Simulation summary

Formula & Case & Functional & Remark & Result \\
\hline
monoclinic HfO$_2$, space group P21/c, doped with beryllium (3.12% of cation sites) and containing 1.56% compensating oxygen vacancies & -2% biaxial strain relative to the polar phase's (111) plane, lowest-energy orientation for this phase, one Hf$_{31}$BeO$_{63}$ SQS cell & r²SCAN+rVV10 & the monoclinic phase is strongly distorted & effective CN of Be 3.0; average length of bonds to Be 1.575 Å; effective CN of Hf 6.4; average length of bonds to Hf 2.110 Å; effective CN of O 3.2; average length of bonds to O 2.087 Å \\
zinc blende BeO with Mg on 25% of the cation sites & stress-free, one quasi-random Be36Mg12O48 cell & r²SCAN+rVV10 & - & effective CN of Be 3.9; average length of bonds to Be 1.669 Å; effective CN of Mg 4.0; average length of bonds to Mg 1.904 Å; effective CN of O 3.6; average length of bonds to O 1.695 Å \\